Calculated properties

According to DFT (r2SCAN), Y$_2$Ir$_2$Ga intermetallic (Immm) has an Y 4d orbital occupancy per atom of 2.0, a mean energy of the filled yttrium 4d states measured from the Fermi level of -2.81 eV, an Ir 5d orbital occupancy per atom of 8.1, a mean energy of the filled iridium 5d states measured from the Fermi level of -2.78 eV, a Ga 4s orbital occupancy per atom of 1.2 and a mean energy of the filled gallium 4s states measured from the Fermi level of -7.30 eV. At the r2SCAN+rVV10 level, strontium tin sulfide (SrSnS$_2$) (Pmc2$_1$) shows a calculated band gap of 0.66 eV. According to DFT (r2SCAN), Y$_2$AuIn intermetallic (Fm$\bar{3}$m) has an optical reflectivity R at 450 nm of 50 %, an optical reflectivity R at 550 nm of 47 %, an optical reflectivity R at 633 nm of 45 % and an optical reflectivity R at 650 nm of 46 %. At the DFT (r2SCAN) level, NiPd$_6$Ga intermetallic (Cmmm) shows a 11 component of the elastic stiffness tensor in Voigt notation of 207 GPa, a 12 component of the elastic stiffness tensor in Voigt notation of 154 GPa, a 13 component of the elastic stiffness tensor in Voigt notation of 145 GPa, a 22 component of the elastic stiffness tensor in Voigt notation of 208 GPa, a 23 component of the elastic stiffness tensor in Voigt notation of 153 GPa and a 33 component of the elastic stiffness tensor in Voigt notation of 199 GPa. At the DFT (r2SCAN) level, lutetium aluminum silicide (Lu$_2$AlSi$_2$) (Immm) shows a real relative permittivity (n² − k²) at 633 nm of 6.0 and an imaginary part of the dielectric constant at a wavelength of 633 nm of 21. According to DFT (r2SCAN), La2Pd6Sb (C2/m) has a La 5d PDOS at E$_F$ (states/eV/La atom) of 0.57, a La 4f PDOS at E$_F$ (states/eV/La atom) of 0.085, a Pd 4d PDOS at E$_F$ (states/eV/Pd atom) of 0.54, a Sb 5s PDOS at E$_F$ (states/eV/Sb atom) of 0.044 and a Sb 5p PDOS at E$_F$ (states/eV/Sb atom) of 1.17. According to DFT (r2SCAN), Zn$_2$P$_2$S$_7$ (C2) has an electron effective mass along an axis tilted 3 degrees from [101] of 0.72 m₀, a m$_e$*[010] of 1.1 m₀ and an electron effective mass along an axis tilted 18 degrees from [10$\bar{1}$] of 1.6 m₀. At the r2SCAN+rVV10 level, lead gallium iodide (PbGa$_2$I$_6$) (R3) shows a ΔE(VB1–VB2) of 0.71 eV.